Calculations on the carbon interstitial (Cᵢ) in triclinic Ge₄SeS₃ (No. 2) (ordered phase of the alloy) with HSE06 hybrid DFT (remark: a lower state may be missing; this method missed its lab check) yield a (-2/0) charge transition level above the VBM of 0.63 eV and a (-2/0) charge transition level below the CBM of 1.01 eV. Calculations on a free-standing (101) slab, 1.12 nm thick, of tetragonal intermetallic CuAl₂ (No. 140) (18-atomic-layer slab, both surfaces Al-terminated, unrelaxed spacing of 0.34 Å to the subsurface Cu layer, ordered Cl adlayer (4.3 atoms/nm²) on the top surface, T = 300 K, transport along [010]) with r2SCAN meta-GGA (remark: not checked against measurements; for the clean film: partly reconstructed from the ideal cut) yield a ballistic conductance relative to the clean film along the same crystal direction of 0.776.